BEEF-vdW predicts that an ultrathin sheet of In8TeS2Se5 (Pm) (1 monolayer) (remark: doubtful) has an ionization potential of 6.05 eV.
HSE06 gives the CaNiSi2(11-20) surface (P63/mmc) (9.6 Å thick film) a work function of 4.02 eV.
r2SCAN+SOC gives the Au2CuSn3(100) surface (C2/m) (6.5 Å thick film) (remark: doubtful) a work function of 4.54 eV.
PET-OMat-S (machine-learned potential) gives W substituting for Mg in zinc-blende MgSe (F-43m) (1 in 27) a substitution energy of 5.76 eV.
SevenNet-l3i5 (machine-learned potential) gives the ordered Zr0.5Ti0.5As(11-20) surface (P-3m1) (3.7 Å thick film) a surface energy of 1.01 J/m2.
r2SCAN+SOC gives the RhNi(100) surface (I41/amd) (3.6 Å thick film) a magnetic moment of 0.99 μB/atom.
PBEsol gives AgTlS (Pnma) a lattice constant a of 8.886 Å, a lattice constant b of 4.340 Å, a lattice constant c of 7.141 Å, a density of 8.304 g/cm³, a mean distance to the nearest neighbour of 2.692 Å and a shortest distance between two atoms of 2.475 Å.
LDA gives an ultrathin sheet of Pt3TeS4Se (remark: doubtful) an electron affinity of 4.26 eV.
PBEsol+D3(BJ) gives ordered SrTe0.25S0.75 (Pm-3m) a bulk modulus of 51 GPa.
r2SCAN+SOC predicts that the (110) surface of TiMoC (I41md) (4.5 Å film) has a density of states within about 0.2 eV of the Fermi level of 0.593 states/eV per atom.
r²SCAN predicts that the Cu2SnS2Se(110) surface (Cmc21) (11.6 Å thick film) has a mean distance to the nearest neighbour of 2.307 Å, a distance between the film's outermost nuclei of 9.824 Å and a shortest distance between two atoms of 2.186 Å.
r2SCAN+rVV10 gives Pt_Ni in RuNiCu8Al2 (P3m1) (1 out of 4) a density of states within about 0.4 eV of the Fermi level of 0.501 states/eV per atom.
r²SCAN gives the Hf4PdCu(110) surface (P4/mmm) (9.0 Å thick film) a surface energy of 1.99 J/m2.
PET-MAD-S 1.6 (machine-learned potential) gives InSn2Se4 (I-42d) a formation energy of -0.46 eV/atom.
r²SCAN predicts that ordered Ba0.875Ca0.125Pb2 (Pm) has a density of 7.913 g/cm³, a mean distance to the nearest neighbour of 3.269 Å, a lattice constant a of 9.881 Å, a lattice constant b of 7.406 Å, a lattice constant c of 12.38 Å and a β of the conventional cell of 90.44 °.
WC predicts that the Ti2TaIr(110) surface (P4/mmm) (6.5 Å thick film) has a theoretical band gap of 0.00 eV.
r2SCAN+D3(BJ) predicts that Mo2Re2S5Te3 (Pm) has a formation energy of -0.50 eV/atom.
r²SCAN predicts that Sb substituting for Au in Au (Im-3m) (1 in 32) has a lattice constant a of 3.291 Å, a mean distance from the doped site to its 8 nearest neighbours of 2.884 Å and a change in volume per atom of 1.121 %.
PBEsol gives F substituting for O (4-fold site) in KAgCO3 (Ibca) (1 in 12) (remark: doubtful: the moment doesn't fit the electron count, so bands are partly filled on this k-mesh) a net spin moment of the cell of 0.646 μB and a largest spin moment on one atom of 0.054 μB.
PBEsol predicts that the (010) surface of LiNd2O3H (Immm) (3.6 Å film) has a largest spin moment on one atom of 2.850 μB.
PBEsol gives Bi substituting for Sn in Ca6SnO8 (Fm-3m) (1 in 4) a substitution energy of 2.70 eV.
PBEsol predicts that AgZn4 (Immm) has a volume of 14.6 Å³/atom.
PBEsol gives Pt7Ag5 (C2/m) (remark: without LO-TO splitting) a highest zone-center phonon of 212 cm-1.
AM05 gives CoPd3Zr2Si4 (C222) a magnetic moment of 0.09 μB/atom.
r²SCAN predicts that HfNi2Te3 (C2/m) has a formation energy of -0.50 eV/atom.
MN15-L gives Te substituting for I in NbSe2IBr (P-1) (1 in 6) a net spin moment of the cell of 1 μB and a largest spin moment on one atom of 0.472 μB.
r²SCAN predicts that Sr6CuAg5Zn6 (P-62m) has a density of states within about 0.4 eV of the Fermi level of 0.608 states/eV per atom and an energy of mixing from SrAgZn and SrCuZn in the P-62m structure of -6.714 meV/atom.
HISS+SOC predicts that an ultrathin sheet of ordered MoS0.5Te1.5 (C2/m) (2 monolayers) has an electron affinity of 3.66 eV.
HISS gives N_C (next to 2 Hf and 4 Zr) in Hf5Zr2C7 (I4/mmm) (14.3% N doping) a density of states within about 0.4 eV of the Fermi level of 0.094 states/eV per atom.
HSE06 predicts that TaNb2Mo4W4 (C2/m) has a theoretical band gap of 0.00 eV.
HSE06 predicts that the ordered RbCl0.8I0.2(100) surface (C2/m) (6.8 Å thick film) has an ionization potential of 5.78 eV.
OFR2 gives Va_Pt^{0} (site 1 of 4) in MgPt9Al2 (P4/mmm) (48-atom host supercell, chemical potentials taken from the elemental phases) (remark: doubtful: it includes the strain energy of another functional's geometry) a formation energy of 1.96 eV.